First-principles data

formula & functional & remark & result \\
\hline
MoC(11-20) (P-6m2)/Ga$_2$O$_3$(0001) (R-3c) interface & r²SCAN+rVV10 & this method failed a lab check: work of separation & work of separation 1.89 J/m² \\
RbHoSe$_2$(10-14) (R-3m)/CuBSe$_2$(101) (I-42d) & r²SCAN+rVV10 with HSE06 band edges & 4f levels left out & valence offset (film less substrate) -0.877 eV; conduction offset (film less substrate) -0.658 eV \\
SrBiO$_3$(011) (P2$_1$/c)/6H SiC(0001)A, lattice match 2 & r²SCAN+rVV10 with HSE06 band edges & - & valence offset (film less substrate) 0.424 eV; conduction offset (film less substrate) -1.40 eV \\
DyCl$_3$(001) (Cmcm)/Ba$_3$Nb$_2$O$_8$(01-15) (R-3m) & r²SCAN+rVV10 with HSE06 band edges & 4f levels left out & valence offset (film less substrate) 0.340 eV; conduction offset (film less substrate) -1.06 eV \\